DFT results

Q: What does DFT (PBEsol) give for Gd substituting for Mo in WC-type molybdenum monocarbide (1 out of 18)?
A: The DOS within ~0.4 eV of EF is 0.347 states/eV per atom, the spin polarization near EF is -0.92 %, the net spin magnetization integrated over the cell is 7.182 Bohr magnetons and the largest local magnetic moment (spin contribution) is 6.805 Bohr magnetons.

Q: What does SevenNet-0+D3(BJ) (machine-learned potential) give for Sn3S2Se4 (C2/m) (remark: without LO-TO splitting)?
A: The highest-frequency Γ mode without LO–TO splitting is 259 cm⁻¹.

Task: estimate the DFT (PBEsol) result for Al7GeC4O4 (Cm, #8) (small pair separation).
Answer: calculated max. energy gap near EF 0.332 eV and calculated ε(lowest unoccupied) − ε(highest occupied) 0.000 eV

Q: What does PBEsol+U give for a neutral Ac vacancy in MnAc2O2Se2 (P-1, #2) (28-site supercell)?
A: The net spin magnetization integrated over the cell is 1 Bohr magnetons and the largest local magnetic moment (spin contribution) is 4.535 Bohr magnetons.

Task: estimate the DFT (PBEsol) result for the (110) Al2CuPd surface (Fm-3m, #225) (t_film = 10.6 Å) (remark: doubtful).
Answer: DOS within ~0.2 eV of EF 0.299 states/eV per atom

Q: What does r2SCAN meta-GGA give for Sn2BiSbTe5 (Cm)?
A: The minimum interatomic distance is 2.858 Å.

Q: What does r2SCAN+D3(BJ)-ATM give for the (100) GaIn3ScN5 surface (Imm2, #44) (t_film = 6.9 Å) (remark: doubtful: the cells may differ in a second way, such as a distortion that only some of them made, so their differences needn't come from the stated change)?
A: The specific surface energy is 1.62 J/m^2.

Task: estimate the HSE06 hybrid DFT result for Fe substituting for Sc in 2H-CuScO2 (P6_3/mmc, #194) (1 out of 8).
Answer: calculated max. energy gap near EF 2.399 eV, calculated ε(lowest unoccupied) − ε(highest occupied) 2.399 eV, net spin magnetization integrated over the cell 5 Bohr magnetons and largest local magnetic moment (spin contribution) 4.195 Bohr magnetons
When undoped CuScO2 (phase not stated) is measured, the optical gap is 3.3 eV.

Task: estimate the HSE06 hybrid DFT result for Pb substituting for Ga in Zr4GaGe7 (C2) (1 in 4).
Answer: DOS within ~0.4 eV of EF 0.188 states/eV per atom

Task: estimate the PET-OMat-S (machine-learned potential) result for Sn5SiC2 (Pm, #6).
Answer: maximum phonon frequency at Γ (simulation cell) 1062 cm⁻¹

Q: What does HISS+SOC give for the (100) surface of Sc5Se4S (I4/m) (8.5 Å film)?
A: The DOS within ~0.2 eV of EF is 0.503 states/eV per atom.

Task: estimate the r2SCAN meta-GGA result for CoMnGe (P-62m, #189) (remark: doubtful: it relaxed to a cell whose proportions differ from the given one's by over 8%).
Answer: compression modulus 140 GPa

Task: estimate the HSE06 hybrid DFT result for a neutral H interstitial defect in IrNb2Si2 (C2/m, #12) (30-site supercell).
Answer: DOS within ~0.4 eV of EF 0.317 states/eV per atom

Q: What does SCAN+rVV10 give for AlMg2NaSeS3 (Cm, #8)?
A: The formation energy is -1.50 eV/atom.

Task: estimate the optPBE-vdW result for the (100) surface of sodium chromate(VI) (I-42m, #121) (t_film = 11.0 Å).
Answer: CBM depth below vacuum 3.98 eV

Q: What does r2SCAN meta-GGA give for neutral interstitial Ga in Ga6ZnCa2 (C2/m, #12) (36-site supercell)?
A: The DOS within ~0.4 eV of EF is 0.287 states/eV per atom.

Q: What does HSE06 hybrid DFT give for W3MoO8F8 (Imm2, #44)?
A: The calculated VBM–CBM gap is 3.92 eV.

Q: What does DFT (PBEsol) give for Cl substituting for Se (site 2 of 2) in ZnMgSe2 (Pmc2_1, #26) (1 out of 16)?
A: The substitution energy is 0.94 eV.

Task: estimate the DFT-LDA result for Sb substituting for Se in Pb2SnS2Se (P-3m1) (1 in 4) (remark: doubtful).
Answer: substitution energy 1.55 eV

Q: What does PET-MAD-S 1.6 (machine-learned potential) give for BaCa3Pd (P63/mmc)?
A: The Hill shear modulus is 10.30 GPa, the isotropic Young's modulus in the Voigt–Reuss–Hill (VRH) scheme is 25.93 GPa, the C11 is 30.95 GPa, the C12 is 9.63 GPa, the C13 is 11.67 GPa and the C33 is 33.46 GPa.

Task: estimate the DFT (PBEsol) result for the (100) CrMn2GeN surface (I4/mcm, #140) (t_film = 10.3 Å) (remark: doubtful).
Answer: specific surface energy 2.08 J/m^2

Q: What does DFT (PBEsol) give for the (010) Cd2Rb2OSe2 surface (C2/m, #12) (t_film = 8.5 Å)?
A: The specific surface energy is 0.43 J/m^2.

Task: estimate the r2SCAN meta-GGA result for the (11-20) KGeO6I surface (P312, #149) (t_film = 10.1 Å).
Answer: ionization potential (IP) 6.99 eV

Task: estimate the r2SCAN meta-GGA result for a neutral Ag vacancy in NiAgAl3 (P3m1) (45-atom cell).
Answer: average outward relaxation of the first-neighbor shell around the defect -0.110 Å and maximum host-atom displacement Δr_max 0.186 Å

Q: What does DFT-LDA give for Co4Si3Ge (Cm, #8) (remark: doubtful: it includes the strain energy of another functional's geometry)?
A: The alloy formation enthalpy from the C2/m parent compounds CoGe and CoSi is 5.325 meV atom⁻¹.

Task: estimate the DFT-LDA result for the (100) AgSr2 surface (Pnma, #62) (t_film = 8.8 Å) (remark: doubtful: it includes the strain energy of another functional's geometry).
Answer: specific surface energy 0.51 J/m^2

Q: What does r2SCAN meta-GGA give for Ge substituting for Al in Sr2CaPt7Al2 (C2/m) (1 in 6)?
A: The substitution energy is 0.99 eV.

Q: What does PET-MAD-S 1.6 (machine-learned potential) give for PbHfMg2 (P4/mmm, #123)?
A: The V/N is 22.1 Å³/atom.

Q: What does DFT (PBEsol) give for Sb substituting for Se (site 2 of 2) in BiCu2LaO2Se2 (P4mm, #99) (1 out of 8) (remark: doubtful)?
A: The net spin magnetization integrated over the cell is 0.284 Bohr magnetons and the largest local magnetic moment (spin contribution) is 0.033 Bohr magnetons.

Q: What does SevenNet-l3i5 (machine-learned potential) give for BiInSn4Ni6 (Amm2, #38)?
A: The Hill shear modulus is 27.65 GPa, the isotropic Young's modulus in the Voigt–Reuss–Hill (VRH) scheme is 76.36 GPa, the maximum phonon frequency at Γ (simulation cell) is 235.7 cm⁻¹, the alloy formation enthalpy from the Cmcm parent compounds Ni3Sn2In and Ni3Sn2Bi is 1.757 meV atom⁻¹, the Hill-averaged Poisson ratio is 0.381 and the longitudinal acoustic velocity (polycrystalline average) is 4.018 km s⁻¹.

Q: What does HSE06 hybrid DFT give for the (110) VTiO4 surface (Pmma, #51) (t_film = 6.6 Å)?
A: The largest local magnetic moment (spin contribution) is 1.489 Bohr magnetons.

Q: What does r2SCAN meta-GGA give for Sn2Si4CGe5 (R3, #146)?
A: The unit cell dimension a is 6.717 Å and the lattice parameter c is 19.49 Å.